DFT results

TASK predicts that an O vacancy near the interface of HfO2/SiO2 on Si(001) (1.7 Å into the amorphous SiO2 from interface 3, the second interface of SiO2 with HfO2, at a site bonded to 2 Si) (remark: one site in one model; shallow levels aren't counted) has a stable charge across the gap of Si of 0.00 e.
r²SCAN predicts that Ga-for-Si substitution near the Si4O5N2/Si(001) interface (site with 1 N and 3 O neighbors in amorphous Si4O5N2, 1.6 Å away from interface 2) (remark: one site in one model; shallow levels aren't counted) has a stable charge across the gap of Si of -1 e.
HSE06 predicts that N on Si's site with added H near the interface of nitrided SiO2 on Si(001) (z = 7.6 Å into Si, with z = 0 at interface 1) (remark: one site in one model; shallow levels aren't counted; the passivant doesn't stay bonded at the defect) has a stable charge across the gap of Si of 0.00 e.